Simulation summary

gaseous GeCl2(py), name: dichloro(pyridine)germanium by binary-encounter-Bethe (BEB) theory on G0W0 levels//ωB97X-D3(BJ) (remark: not checked against measurements) => electron ionization (EI) cross-section peak energy 68 eV
gaseous GaH(NMe2), name: (dimethylamido)hydridogallium by binary-encounter-Bethe (BEB) theory on G0W0 levels//ωB97X-D3(BJ) (remark: not checked against measurements) => electron ionization (EI) cross-section peak energy 72 eV
gaseous SnCl2(NMe3), name: dichloro(trimethylamine)tin by binary-encounter-Bethe (BEB) theory on G0W0 levels//ωB97X-D3(BJ) (remark: not checked against measurements) => electron ionization (EI) cross-section peak energy 67 eV
gaseous In(SiH3)3, name: tris(silyl)indium by binary-encounter-Bethe (BEB) theory on G0W0 levels//ωB97X-D3(BJ) (remark: not checked against measurements) => electron ionization (EI) cross-section peak energy 58 eV
gaseous In(PH3), name: (phosphine)indium by binary-encounter-Bethe (BEB) theory on G0W0 levels//ωB97X-D3(BJ) (remark: not checked against measurements) => electron ionization (EI) cross-section peak energy 54 eV
gaseous BCl2(NH3), name: amminedichloroboron by binary-encounter-Bethe (BEB) theory on G0W0 levels//ωB97X-D3(BJ) (remark: not checked against measurements) => electron ionization (EI) cross-section peak energy 66 eV
gaseous SnH2(CF3), name: dihydrido(trifluoromethyl)tin by binary-encounter-Bethe (BEB) theory on G0W0 levels//ωB97X-D3(BJ) (remark: not checked against measurements) => electron ionization (EI) cross-section peak energy 86 eV